First-principles data

According to r2SCAN, the Cu(Ga)–N(As) pair in zinc-blende gallium arsenide (ground-state configuration in each charge state) (remark: the spin is unsure) has a lowest principal value of the force dipole tensor at defect charge q = 0 (positive when it dilates the crystal) of -18.2 eV, an intermediate eigenvalue of the elastic dipole tensor in charge state 0 (positive for lattice expansion) of -18.2 eV and a maximum eigenvalue of the elastic dipole tensor Pij for q = 0 (positive = expansive) of -9.8 eV.
At the r2SCAN level, Cd(Zn) in B4 zinc oxide (ground-state configuration in each charge state) (remark: not checked against measurements) shows a lowest principal value of the force dipole tensor at defect charge q = 0 (positive when it dilates the crystal) of 6.7 eV, an intermediate eigenvalue of the elastic dipole tensor in charge state 0 (positive for lattice expansion) of 7.2 eV and a maximum eigenvalue of the elastic dipole tensor Pij for q = 0 (positive = expansive) of 7.2 eV.
At the r2SCAN level, the Be(Al)–Mg(Al) pair in w-aluminum nitride (ground-state configuration in each charge state) (remark: not checked against measurements) shows a lowest principal value of the force dipole tensor at defect charge q = 0 (positive when it dilates the crystal) of 1.7 eV, an intermediate eigenvalue of the elastic dipole tensor in charge state 0 (positive for lattice expansion) of 5.0 eV and a maximum eigenvalue of the elastic dipole tensor Pij for q = 0 (positive = expansive) of 6.3 eV.
At the DD-r²SCAN level, the As(Si)–Mg(Si) pair in 4H-silicon carbide [#186] (ground-state configuration in each charge state) (remark: not checked against measurements) shows a lowest principal value of the force dipole tensor at defect charge q = +1, Fermi level at the top of the valence band (positive when it dilates the crystal) of 12.9 eV, an elastic dipole P_mid (intermediate eigenvalue, positive for outward expansion of the crystal), charge +1, EF = VBM of 13.4 eV and an elastic dipole tensor, max. principal value (q = +1, EF at VBM, > 0 for expansion) of 14.3 eV.
At the HSE06 level, the Zn(Ga)–Zn(Ga) pair in alpha-gallium nitride (ground-state configuration in each charge state) (remark: the pair may not be bound; not checked against measurements) shows a lowest principal value of the force dipole tensor at defect charge q = -2, Fermi level at the top of the valence band (positive when it dilates the crystal) of 4.2 eV, an elastic dipole P_mid (intermediate eigenvalue, positive for outward expansion of the crystal), charge -2, EF = VBM of 4.4 eV and an elastic dipole tensor, max. principal value (q = -2, EF at VBM, > 0 for expansion) of 8.6 eV.
At the r2SCAN level, interstitial Sn in cubic Sc2O3 [Ia-3] (in the lowest form on its migration path) (remark: a rival form or path lies close; not checked against measurements) shows a lowest principal value of the force dipole tensor at defect charge q = +4, Fermi level at the top of the valence band (positive when it dilates the crystal) of 15.7 eV, an elastic dipole P_mid (intermediate eigenvalue, positive for outward expansion of the crystal), charge +4, EF = VBM of 17.3 eV and an elastic dipole tensor, max. principal value (q = +4, EF at VBM, > 0 for expansion) of 21.2 eV.
At the HSE06 level, the La(Hf)–P(Si) pair in hafnon (hafnium silicate) (ground-state configuration in each charge state) (remark: not checked against measurements) shows a lowest principal value of the force dipole tensor at defect charge q = -2, Fermi level at the top of the valence band (positive when it dilates the crystal) of 29.1 eV, an elastic dipole P_mid (intermediate eigenvalue, positive for outward expansion of the crystal), charge -2, EF = VBM of 32.9 eV and an elastic dipole tensor, max. principal value (q = -2, EF at VBM, > 0 for expansion) of 41.7 eV.
According to HSEsol, the F(O)–Y(Hf) pair in monoclinic hafnium oxide (ground-state configuration in each charge state) (remark: the supercell may bias an open shell's anisotropy; not checked against measurements) has a lowest principal value of the force dipole tensor at defect charge q = -1, Fermi level at the top of the valence band (positive when it dilates the crystal) of 8.4 eV, an elastic dipole P_mid (intermediate eigenvalue, positive for outward expansion of the crystal), charge -1, EF = VBM of 10.3 eV and an elastic dipole tensor, max. principal value (q = -1, EF at VBM, > 0 for expansion) of 15.8 eV.
At the DD-r²SCAN level, La on Hf's site next to La on Zr's site in HfZrO4 [Pc] (an ordered alloy, in its lowest form at each charge) (remark: the pair may not be bound; not checked against measurements) shows a lowest principal value of the force dipole tensor at defect charge q = -2, Fermi level at the top of the valence band (positive when it dilates the crystal) of 33.3 eV, an elastic dipole P_mid (intermediate eigenvalue, positive for outward expansion of the crystal), charge -2, EF = VBM of 39.0 eV and an elastic dipole tensor, max. principal value (q = -2, EF at VBM, > 0 for expansion) of 53.8 eV.
At the HSE06 level, Cl on O's site next to F on O's site in α-Al2O3 [R-3c] (in its lowest form at each charge) (remark: the pair may not be bound; not checked against measurements) shows a lowest principal value of the force dipole tensor at defect charge q = +2, Fermi level at the top of the valence band (positive when it dilates the crystal) of 12.9 eV, an elastic dipole P_mid (intermediate eigenvalue, positive for outward expansion of the crystal), charge +2, EF = VBM of 18.7 eV and an elastic dipole tensor, max. principal value (q = +2, EF at VBM, > 0 for expansion) of 41.7 eV.
At the DD-r²SCAN level, the Be(Ga)–Ti(Ga) pair in beta-gallium oxide [#12] (ground-state configuration in each charge state) (remark: the supercell may bias an open shell's anisotropy; not checked against measurements) shows a lowest principal value of the force dipole tensor at defect charge q = -1, Fermi level at the top of the valence band (positive when it dilates the crystal) of -6.0 eV, an elastic dipole P_mid (intermediate eigenvalue, positive for outward expansion of the crystal), charge -1, EF = VBM of -3.5 eV and an elastic dipole tensor, max. principal value (q = -1, EF at VBM, > 0 for expansion) of -3.2 eV.
At the DD-r²SCAN level, the Al(Y)–Zr(Y) pair in cubic yttrium oxide [#206] (ground-state configuration in each charge state) (remark: the supercell may bias an open shell's anisotropy; unreliable, as a carrier is only weakly bound; not checked against measurements) shows a lowest principal value of the force dipole tensor at defect charge q = 0 (positive when it dilates the crystal) of -22.6 eV, an intermediate eigenvalue of the elastic dipole tensor in charge state 0 (positive for lattice expansion) of -11.5 eV and a maximum eigenvalue of the elastic dipole tensor Pij for q = 0 (positive = expansive) of -6.1 eV.
According to DD-r²SCAN, the Te(Si)–V(Si) pair in diamond cubic silicon (ground-state configuration in each charge state) (remark: the spin is unsure) has a lowest principal value of the force dipole tensor at defect charge q = 0 (positive when it dilates the crystal) of -3.8 eV, an intermediate eigenvalue of the elastic dipole tensor in charge state 0 (positive for lattice expansion) of -3.8 eV and a maximum eigenvalue of the elastic dipole tensor Pij for q = 0 (positive = expansive) of 2.2 eV.
According to DD-r²SCAN, Al on Si's site next to interstitial H in ZrSiO4 [I41/amd] (in its lowest form at each charge) (remark: the supercell may bias an open shell's anisotropy; not checked against measurements) has a lowest principal value of the force dipole tensor at defect charge q = +1, Fermi level at the top of the valence band (positive when it dilates the crystal) of 6.8 eV, an elastic dipole P_mid (intermediate eigenvalue, positive for outward expansion of the crystal), charge +1, EF = VBM of 8.5 eV and an elastic dipole tensor, max. principal value (q = +1, EF at VBM, > 0 for expansion) of 14.3 eV.
At the r2SCAN level, gallium-site technetium in cubic GaP (lowest-energy configuration for each charge state) (remark: not checked against measurements) shows a lowest principal value of the force dipole tensor at defect charge q = -1, Fermi level at the top of the valence band (positive when it dilates the crystal) of -2.8 eV, an elastic dipole P_mid (intermediate eigenvalue, positive for outward expansion of the crystal), charge -1, EF = VBM of -2.8 eV and an elastic dipole tensor, max. principal value (q = -1, EF at VBM, > 0 for expansion) of 1.7 eV.
At the DD-r²SCAN level, the Ti(Si)–H(i) pair in beta-silicon nitride (ground-state configuration in each charge state) (remark: not checked against measurements) shows a lowest principal value of the force dipole tensor at defect charge q = +1, Fermi level at the top of the valence band (positive when it dilates the crystal) of 12.0 eV, an elastic dipole P_mid (intermediate eigenvalue, positive for outward expansion of the crystal), charge +1, EF = VBM of 15.1 eV and an elastic dipole tensor, max. principal value (q = +1, EF at VBM, > 0 for expansion) of 16.9 eV.
According to r2SCAN, the Sn(Ca)–V(Ca) pair in fluorite calcium fluoride (in the most stable geometry along its diffusion pathway) (remark: a rival form or path lies close; not checked against measurements) has a lowest principal value of the force dipole tensor at defect charge q = 0 (positive when it dilates the crystal) of -0.5 eV, an intermediate eigenvalue of the elastic dipole tensor in charge state 0 (positive for lattice expansion) of 1.3 eV and a maximum eigenvalue of the elastic dipole tensor Pij for q = 0 (positive = expansive) of 1.7 eV.
According to r2SCAN, interstitial Cu in zinc-blende GaSb [F-43m] (in the lowest form on its migration path) (remark: a rival form or path lies close; not checked against measurements) has a lowest principal value of the force dipole tensor at defect charge q = +1, Fermi level at the top of the valence band (positive when it dilates the crystal) of 3.5 eV, an elastic dipole P_mid (intermediate eigenvalue, positive for outward expansion of the crystal), charge +1, EF = VBM of 3.5 eV and an elastic dipole tensor, max. principal value (q = +1, EF at VBM, > 0 for expansion) of 5.0 eV.
According to HSE06, interstitial Co in rutile GeO2 [P42/mnm] (in the lowest form on its migration path) (remark: a rival form or path lies close; not checked against measurements) has a lowest principal value of the force dipole tensor at defect charge q = +3, Fermi level at the top of the valence band (positive when it dilates the crystal) of 9.5 eV, an elastic dipole P_mid (intermediate eigenvalue, positive for outward expansion of the crystal), charge +3, EF = VBM of 16.4 eV and an elastic dipole tensor, max. principal value (q = +3, EF at VBM, > 0 for expansion) of 35.2 eV.
At the DD-r²SCAN level, the Mg(C)–N(C) pair in cubic diamond (carbon) (ground-state configuration in each charge state) shows a lowest principal value of the force dipole tensor at defect charge q = 0 (positive when it dilates the crystal) of 23.7 eV, an intermediate eigenvalue of the elastic dipole tensor in charge state 0 (positive for lattice expansion) of 31.4 eV and a maximum eigenvalue of the elastic dipole tensor Pij for q = 0 (positive = expansive) of 31.9 eV.
At the r2SCAN level, the As(B)–As(B) pair in c-boron arsenide (ground-state configuration in each charge state) (remark: not checked against measurements) shows a lowest principal value of the force dipole tensor at defect charge q = 0 (positive when it dilates the crystal) of 19.1 eV, an intermediate eigenvalue of the elastic dipole tensor in charge state 0 (positive for lattice expansion) of 31.9 eV and a maximum eigenvalue of the elastic dipole tensor Pij for q = 0 (positive = expansive) of 39.8 eV.
According to DD-r²SCAN, the C(B)–O(N) pair in cubic boron nitride [#216] (ground-state configuration in each charge state) (remark: not checked against measurements) has a lowest principal value of the force dipole tensor at defect charge q = -1, Fermi level at the top of the valence band (positive when it dilates the crystal) of -0.9 eV, an elastic dipole P_mid (intermediate eigenvalue, positive for outward expansion of the crystal), charge -1, EF = VBM of 11.3 eV and an elastic dipole tensor, max. principal value (q = -1, EF at VBM, > 0 for expansion) of 36.3 eV.
At the r2SCAN level, F on O's site next to Hf on La's site in hexagonal La2O3 [P-3m1] (in its lowest form at each charge) (remark: not checked against measurements) shows a lowest principal value of the force dipole tensor at defect charge q = +2, Fermi level at the top of the valence band (positive when it dilates the crystal) of -9.1 eV, an elastic dipole P_mid (intermediate eigenvalue, positive for outward expansion of the crystal), charge +2, EF = VBM of -6.7 eV and an elastic dipole tensor, max. principal value (q = +2, EF at VBM, > 0 for expansion) of -1.6 eV.
According to r2SCAN, Tc(Si) in zinc-blende SiGe (alloy with ordered site occupancies, energetically preferred defect structure taken separately for each charge) (remark: not checked against measurements) has a lowest principal value of the force dipole tensor at defect charge q = 0 (positive when it dilates the crystal) of 1.0 eV, an intermediate eigenvalue of the elastic dipole tensor in charge state 0 (positive for lattice expansion) of 1.0 eV and a maximum eigenvalue of the elastic dipole tensor Pij for q = 0 (positive = expansive) of 2.2 eV.
According to r2SCAN, Ta on Zr's site next to interstitial H in monoclinic ZrO2 [P21/c] (in its lowest form at each charge) (remark: the pair may not be bound; not checked against measurements) has a lowest principal value of the force dipole tensor at defect charge q = +2, Fermi level at the top of the valence band (positive when it dilates the crystal) of -10.2 eV, an elastic dipole P_mid (intermediate eigenvalue, positive for outward expansion of the crystal), charge +2, EF = VBM of -2.9 eV and an elastic dipole tensor, max. principal value (q = +2, EF at VBM, > 0 for expansion) of 0.9 eV.
At the DD-r²SCAN level, Na on Cu's site next to a vacancy of Cu in Cu2O [Pn-3m] (in its lowest form at each charge) (remark: not checked against measurements) shows a lowest principal value of the force dipole tensor at defect charge q = -1, Fermi level at the top of the valence band (positive when it dilates the crystal) of -8.3 eV, an elastic dipole P_mid (intermediate eigenvalue, positive for outward expansion of the crystal), charge -1, EF = VBM of -5.1 eV and an elastic dipole tensor, max. principal value (q = -1, EF at VBM, > 0 for expansion) of -4.4 eV.
According to r2SCAN, the Li(Mg)–Ti(Mg) pair in rock-salt magnesium oxide (ground-state configuration in each charge state) (remark: the supercell may bias an open shell's anisotropy; not checked against measurements) has a lowest principal value of the force dipole tensor at defect charge q = 0 (positive when it dilates the crystal) of -0.8 eV, an intermediate eigenvalue of the elastic dipole tensor in charge state 0 (positive for lattice expansion) of 1.1 eV and a maximum eigenvalue of the elastic dipole tensor Pij for q = 0 (positive = expansive) of 1.7 eV.